{"compound": "α-aluminium oxide", "space_group": "R-3c, rhombohedral", "system": "Mo substitutional on Al, neutral, 3 unpaired electrons, averaged over directions", "method": "HSE06 (partly with r²SCAN force constants) + T-matrix and Boltzmann transport", "remark": "the same calculation in r2SCAN missed its lab check; leaves out scattering by the defect's spin or reorientation", "threshold defect concentration (lowering the lattice thermal conductivity at 300 K by 10%) [cm⁻³]": 3.4e+19, "threshold defect concentration (lowering the lattice thermal conductivity at 300 K by 50%) [cm⁻³]": 6.1e+20}
{"compound": "an adlayer of CN on Si-terminated Mo3Si(110)", "system": "1.35 nm² cell", "method": "optB88-vdW//rev-vdW-DF2", "remark": "not checked against measurements; the surface itself rearranges", "mean formation energy per adsorbate (8.9 per nm², against CH4(g), NH3(g) and H2(g)) [eV]": 2.56}
{"compound": "(0001) surface of wurtzite CoO bearing 5.7 bridging OH groups per square nanometre, representing cobalt native oxide", "system": "reaction O-H* + Hf(NEtMe)4 → O-Hf(NEtMe)3* + HNEtMe (Hf(NEtMe)4 = tetrakis(ethylmethylamido)hafnium), 1.40 nm² cell", "method": "r²SCAN+rVV10", "remark": "this method missed its lab check on barriers", "transition-state energy (relative to the separated reactants) [eV]": -2.26}
{"compound": "clean MgO(100)", "system": "O atom (in CHO2; bonded to C, and to Mg of the surface; accepting an H bond from O; one of 2 alike) of reacted HCOOH (split into CHO2 (on Mg) and H (on O)), coverage 0.71 per nm²", "method": "PBEsol ΔSCF on r²SCAN+rVV10 geometries", "remark": "not checked against measurements; other products may be lower", "core-level O 1s binding-energy shift (relative to O bonded to C in gaseous HCOOH) [eV]": -2.53}
{"compound": "the reaction 8 AlH3(N(CH3)3)(g) + TaBr5(g) → Al3Ta(s) + 5 AlH2Br(g) + 8 N(CH3)3(g) + 7 H2(g)", "method": "rev-vdW-DF2", "remark": "this method missed its lab check, putting depositions too far uphill", "electronic reaction energy [eV]": 1.96, "reaction free energy with each gas at 1 bar (200 °C) [eV]": -5.75, "reaction free energy with each gas at 1 bar (300 °C) [eV]": -7.20, "reaction free energy with each gas at 1 bar (400 °C) [eV]": -8.66}
{"compound": "Σ51 (117)[1-10] symmetric tilt grain boundary in rock-salt HfN", "method": "r²SCAN + Landauer transport", "remark": "this method missed its lab check on pure metals' clean boundaries; may not be converged", "specific resistance [fΩ m²]": 2.88, "mean electron reflection probability [%]": 75.8, "Landauer conductance per area [×10¹⁵ S/m²]": 0.2632}
{"compound": "cubic copper", "space_group": "Fm-3m, cubic", "system": "unsupported (111) film with a thickness of 3.1 nm, made, 15 atomic layers, with 9 H atoms/nm² adsorbed in an ordered layer on the top face, 300 K, current along [10-1], by projection on atomic spheres", "method": "r2SCAN meta-GGA", "share of the ballistic conductance (on the adsorbed H) [%]": 0.4, "share of the ballistic conductance (layer 1 from the top) [%]": 6.3, "share of the ballistic conductance (layer 2 from the top) [%]": 6.4, "share of the ballistic conductance (layer 3 from the top) [%]": 6.5, "share of the ballistic conductance (layer 4 from the top) [%]": 6.7, "share of the ballistic conductance (layer 5 from the top) [%]": 6.7}
{"compound": "4H-carborundum", "system": "complex of interstitial H and a Si vacancy, 4H polytype, charge -1, spin 1, on the hexagonal site of Si, about C3v symmetry, nucleus: Si with 4 C at 1.83 to 1.90 Å, 1.83 Å from the atom with the most spin, mean of 3 alike", "method": "PBEsol on HSE06 geometries", "net spin on the atom (in its Voronoi cell) [electrons]": 0.007}
{"compound": "NH2 adsorbed on bare bixbyite-structured Y2O3(111)", "system": "coverage 0.52 per nm², intact", "method": "HSE06-D3//r²SCAN+rVV10", "remark": "not checked against measurements", "adsorption energy (negative if bound) [eV]": -0.97}
{"compound": "GaN in the flat-layer P6_3/mmc-type hexagonal structure (planarity imposed), with Ca on 4.17% and Nb on 2.08% of cation sites", "system": "stress-free, one quasi-random Ga45Ca2NbN48 cell", "method": "r²SCAN+rVV10", "remark": "not checked against measurements", "lattice constant a [Å]": 3.338, "lattice constant c [Å]": 4.686}
{"compound": "CuAu-type In0.5Ga0.5As", "system": "As-on-In antisite defect, net spin 0 μB at charge +2 and 1 μB at charge +1", "method": "HISS", "remark": "this method missed its lab check", "transition level above valence band (+2/+1) [eV]": 0.57, "transition level below conduction band (+2/+1) [eV]": 0.38}
{"compound": "water-mediated B–F bond cleavage in aqueous [B(OH)2F–F]⁻", "system": "3 further explicit waters, in pure water, dissociative path", "method": "LC-ωPBE-D3(BJ)/SMD//B3LYP-D4", "remark": "this method missed its lab check", "Gibbs energy barrier at 25 °C (largest rise from the reactants or any minimum reached first) [kJ/mol]": 63.9, "log10 of the Eyring rate per bond in s⁻¹ (25 °C, in pure water)": 1.6}
{"compound": "the gas-phase ion-pair formation e⁻ + AlCl(OEt) → Al(OEt)⁺ + Cl⁻ + e⁻", "method": "ωB97M-V//ωB97X-D3(BJ)", "remark": "not checked against measurements", "thermochemical threshold energy at 0 K [eV]": 7.98}
{"compound": "monoclinic HfO2(010) between TiN(001) electrodes with 3.7 more O per nm²", "system": "O atom (bonded to 1 Ti at 1.95 Å and 2 Hf at 2.12 to 2.21 Å; 3.1 Å from the defect's centre; 2.1 Å into the monoclinic HfO2(010) from the electrode's outer plane) at C on N's site (in the electrode's outer plane) in a stack", "method": "LAK ΔSCF on r²SCAN geometries", "remark": "atoms' shifts narrowly missed their lab check; one small model of the interface", "core-level O 1s binding-energy shift (relative to the same atom without the defect) [eV]": -0.02}
{"compound": "gaseous Ta(NEt)Br3", "system": "name: tribromo(ethylimido)tantalum", "method": "PBE0-D3(BJ)//ωB97X-D3(BJ)", "remark": "not checked against measurements", "vertical ionization energy [eV]": 9.30, "adiabatic ionization energy [eV]": 8.87, "vertical electron affinity [eV]": 1.00, "adiabatic electron affinity [eV]": 1.31, "anion vertical detachment energy [eV]": 1.78}
{"compound": "h-BN", "space_group": "P63/mmc", "system": "Ag on B's site, in the growth that favours it most, with chemical potentials relative to the elements of 0 eV for Ag and -1.77 eV for B", "method": "r²SCAN+rVV10 with HSE06 band edges", "remark": "not converged with the cell's size; not checked against measurements", "formation energy with Fermi level at valence band top (charge -2) [eV]": 14.63}